{"formula": "Cr2ZrSe4", "sg": "C2/m", "xc": "r2SCAN with spin–orbit coupling", "m_orb(Zr) for M ∥ [1 0 −0.38] [μ_B]": -0.021, "m_orb(Zr) for M ∥ b [μ_B]": -0.014}